Simulation summary

crystal, space group, system, functional, remark, result
ordered Cu₅Al₀.₅In₀.₅, "P-62m, No. 189", -, rMS-RPBEl, -, density of states within about 0.4 eV of the Fermi level 0.280 states/eV per atom
BiSbU, "P4/nmm, No. 129", -, SCAN+rVV10, -, density of states within about 0.4 eV of the Fermi level 2.195 states/eV per atom; largest spin moment on one atom 2.361 μB
W₅MoN₆ (tungsten molybdenum nitride), "P3m1, No. 156", -, WC, -, density of states within about 0.4 eV of the Fermi level 0.671 states/eV per atom
CdPbAs2, Ama2, -, PBEsol, -, density of states within about 0.4 eV of the Fermi level 0.207 states/eV per atom
Co2NiGa, P4/mmm, spins parallel, LDA, -, density of states within about 0.4 eV of the Fermi level 1.332 states/eV per atom; spin polarisation near the Fermi level -52.50 %; largest spin moment on one atom 1.212 μB
SSc₄Se₂Si, "Cmmm, No. 65", -, PBEsol, -, density of states within about 0.4 eV of the Fermi level 0.393 states/eV per atom; energy relative to the I4/mmm order 13.63 meV/atom
HfZr3Si8, Cm, Cm order, LDA, -, density of states within about 0.4 eV of the Fermi level 0.276 states/eV per atom
Sn2GeTeSe3, P1, -, r2SCAN, -, density of states within about 0.4 eV of the Fermi level 0.334 states/eV per atom
TiCo₆Ge₆ (titanium cobalt germanide), "P6/mmm, No. 191", uniaxially strained by -2.25% along [0001], vdW-DF, -, "density of states within about 0.4 eV of the Fermi level 0.873 states/eV per atom; energy relative to the unstrained cell 5.206 meV/atom; uniaxial stress, positive in tension -5.782 GPa"
Sc₄CoRu₃C₈ (scandium cobalt ruthenium carbide), "I-42m, No. 121", pressurized to 6 GPa, PBEsol, -, density of states within about 0.4 eV of the Fermi level 0.420 states/eV per atom
C₃GeSi₇Sn, "Cm, No. 8", "-4.5% biaxial strain parallel to (001), zero out-of-plane strain", r2SCAN, -, "density of states within about 0.4 eV of the Fermi level 0.154 states/eV per atom; energy relative to the unstrained cell 59.05 meV/atom; mean in-plane stress, positive in tension -14.65 GPa"
HfNb2TiO8, P2/m, -, r2SCAN, -, density of states within about 0.4 eV of the Fermi level 0.334 states/eV per atom; spin polarisation near the Fermi level 70.14 %; largest spin moment on one atom 0.640 μB
ordered Hf₀.₅Zr₀.₅Co₂, "P-3m1, No. 164", -, HISS, doubtful: the cell isn't fully relaxed, density of states within about 0.4 eV of the Fermi level 0.360 states/eV per atom; spin polarisation near the Fermi level 11.73 %; largest spin moment on one atom 1.806 μB
Bi₃RuTi₂O₉ (bismuth ruthenium titanium oxide), "P-3m1, No. 164", -, PBEsol, -, density of states within about 0.4 eV of the Fermi level 0.287 states/eV per atom
Cu₃SbTe₄, "Pmm2, No. 25", ordered Aem2 structure, HSE06, -, density of states within about 0.4 eV of the Fermi level 0.315 states/eV per atom
FNa₂S₂V, "C2/m, No. 12", +3.38% [010]/[100] shear strain, LDA, -, density of states within about 0.4 eV of the Fermi level 0.458 states/eV per atom; largest spin moment on one atom 1.221 μB
NpSi₂ (neptunium silicide), "C2/c, No. 15", uniaxially strained by +3.6% along [010], HSE06, -, density of states within about 0.4 eV of the Fermi level 0.491 states/eV per atom; largest spin moment on one atom 3.579 μB
BaMo₂O₅ (barium molybdenum oxide), "C2/m, No. 12", in the BaTi₂O₅ lattice, r2SCAN, -, density of states within about 0.4 eV of the Fermi level 0.360 states/eV per atom
CrPd3As2, Ibam, -, r2SCAN+rVV10, -, density of states within about 0.4 eV of the Fermi level 0.464 states/eV per atom; spin polarisation near the Fermi level -27.76 %; largest spin moment on one atom 2.558 μB
LuGa3, Pm-3m, -, PBEsol, -, density of states within about 0.4 eV of the Fermi level 0.375 states/eV per atom; highest zone-centre vibration of the computed cell 197.7 cm⁻¹
Ba₃ScTi₂O₉ (barium scandium titanium oxide), "P-3m1, No. 164", -, TM, -, density of states within about 0.4 eV of the Fermi level 0.557 states/eV per atom
Fe3Pd4Si, I4/mmm, -, HSE06, not the ground state; doubtful, density of states within about 0.4 eV of the Fermi level 0.256 states/eV per atom
Ni4B3, Pnma, at 6 GPa, LDA, -, density of states within about 0.4 eV of the Fermi level 0.339 states/eV per atom
TaS₂ (tantalum sulfide), "Pa-3, No. 205", -, LDA (VWN), -, density of states within about 0.4 eV of the Fermi level 0.883 states/eV per atom
UPd₂Si₂ (uranium palladium silicide), "I4/mmm, No. 139", under biaxial strain of +2.4% in the (001) plane, LDA, -, "density of states within about 0.4 eV of the Fermi level 1.585 states/eV per atom; energy relative to the unstrained cell 11.58 meV/atom; mean in-plane stress, positive in tension 4.279 GPa"
Ga₆IrSeTe, "P-6, No. 174", -, r2SCAN, doubtful, density of states within about 0.4 eV of the Fermi level 0.303 states/eV per atom
ZrMo2S8, C2/m, -, rev-vdW-DF2, -, density of states within about 0.4 eV of the Fermi level 0.316 states/eV per atom
Pt3AuSn8, R-3, -, r2SCAN, -, density of states within about 0.4 eV of the Fermi level 0.473 states/eV per atom
LaCoSn₄ intermetallic, "Cmcm, No. 63", -, PBEsol, -, density of states within about 0.4 eV of the Fermi level 0.600 states/eV per atom
VSn₂PtS₈ (vanadium tin platinum sulfide), "P2/m, No. 10", -, rev-vdW-DF2, -, density of states within about 0.4 eV of the Fermi level 0.305 states/eV per atom; spin polarisation near the Fermi level 55.51 %; largest spin moment on one atom 1.117 μB
CCr₂N₃Ti₂, "Cmm2, No. 35", uniaxially strained by +1.5% along [001], PBEsol, -, "density of states within about 0.4 eV of the Fermi level 0.545 states/eV per atom; largest spin moment on one atom 1.980 μB; energy relative to the unstrained cell 3.045 meV/atom; uniaxial stress, positive in tension 7.350 GPa"
AuCu₅ intermetallic, "Pmmn, No. 59", uniaxially strained by +1.5% along [001], LDA, -, density of states within about 0.4 eV of the Fermi level 0.290 states/eV per atom